| crystal | space group | case | theory | remark | result | experiment |
|---|---|---|---|---|---|---|
| MoGa | Cmcm | - | LAK | - | average DOS within approximately ±0.2 eV of the Fermi level 0.709 states/eV per atom; average electron speed at the Fermi level 3.975 10⁵ m/s | - |
| Mn3NiN | Pm-3m | -1.5% uniaxial strain along [001] | PBEsol | doubtful | mean transverse strain ε_trans 0.411 % | - |
| WMo2S6 | Cm | - | PBE+D3(BJ) | - | a 15.07 Å; length of lattice vector b 3.154 Å; length of lattice vector c 7.021 Å; density ρ 6.080 g/cc; avg. NN distance rNN 2.400 Å; conventional-cell β 111.6 ° | - |
| Mo4S3Se5 | P3m1 | +0.8% biaxial strain in the (0001) plane | MACE-MPA-0+D3(BJ) (machine-learned potential) | - | E(ε) − E(0) 1.982 meV atom⁻¹; mean in-plane stress (negative in compression) 2.011 GPa | - |
| MnS2 | Pa-3 | no spin | r²SCAN | doubtful | average DOS within approximately ±0.4 eV of the Fermi level 1.280 states/eV per atom | - |
| InGaAl2Se6 | P-3m1 | +1.5% biaxial strain in the (10-10) plane | PBE+D3(BJ) | - | cell volume per atom 23.9 Å^3/atom | - |
| beta-Si3N4 | - | - | PBE | - | average electron effective mass 0.50 m_e | Si3N4 (amorphous): electron mass 0.5 m_e (film, approximate value) |
| Ta2NbCN2 | Pm | - | r²SCAN | - | average DOS within approximately ±0.2 eV of the Fermi level 0.209 states/eV per atom | - |